An In atom (bonded to 6 O; 2.41 Å from the defect) at interstitial H (charge +1; as a hydroxyl; nearest metals In at 2.4 Å, In at 2.6 Å, In at 2.6 Å, In at 2.8 Å and In at 2.9 Å) in a-InGaO (In:Ga = 3:1) was studied in r2SCAN (remark: not checked against measurements; a learned potential made the glass; without the cell's charged background, about 0.2 eV higher per unit of positive charge; with the core hole its sign may differ), where its In 1s binding energy shift without final-state effects, relative to the In average in the defect-free film equals 0.64 eV and its initial-state In 1s core-level binding energy shift relative to the same atom in the defect-free structure equals 0.18 eV.

An In atom (bonded to 5 O; 3.17 Å from the defect) at interstitial H (charge +1; as a hydroxyl; nearest metals Zn at 2.4 Å, In at 2.8 Å, In at 2.8 Å, In at 2.9 Å and In at 3.2 Å) in amorphous In-Zn oxide (In:Zn = 2:1) was studied in r2SCAN (remark: not checked against measurements; a learned potential made the glass; without the cell's charged background, about 0.2 eV higher per unit of positive charge; with the core hole its sign may differ), where its In 1s binding energy shift without final-state effects, relative to the In average in the defect-free film equals 0.23 eV and its initial-state In 1s core-level binding energy shift relative to the same atom in the defect-free structure equals 0.06 eV.

Within r2SCAN, an In atom (bonded to 6 O; 3.67 Å from the defect) at an O vacancy (charge +2; the missing O was bonded to 4 In; nearest metals In at 2.1 Å, In at 2.2 Å, In at 2.2 Å, In at 2.2 Å and Ga at 3.4 Å) in a-InGaO (In:Ga = 1:1) (remark: not checked against measurements; a learned potential made the glass; without the cell's charged background, about 0.2 eV higher per unit of positive charge; with the core hole its sign may differ) is found to have an In 1s binding energy shift without final-state effects, relative to the In average in the defect-free film of -0.43 eV and an initial-state In 1s core-level binding energy shift relative to the same atom in the defect-free structure of 0.18 eV.

Within r2SCAN, an In atom (bonded to 6 O; to 5 O without the defect; 3.42 Å from the defect) at an O vacancy (charge +2; the missing O was bonded to 1 In and 3 Zn; nearest metals Zn at 2.3 Å, In at 2.4 Å, Zn at 2.8 Å, Zn at 2.9 Å and Zn at 3.0 Å) in a-InZnO (In:Zn = 1:2) (remark: not checked against measurements; a learned potential made the glass; without the cell's charged background, about 0.2 eV higher per unit of positive charge; with the core hole its sign may differ) is found to have an In 1s binding energy shift without final-state effects, relative to the In average in the defect-free film of -0.08 eV and an initial-state In 1s core-level binding energy shift relative to the same atom in the defect-free structure of -0.01 eV.